compound	system	functional	remark	IR intensity per cell with the field normal to the surface [km/mol]
F-covered amorphous SiO₂ (4.1 F nm⁻²)	band of the Si-F stretch of F bonded to Si (4 modes per cell), slab model with a cell area of 1.5 nm²	r2SCAN+rVV10	not checked against measurements; one small patch, and a learned potential made the glass	150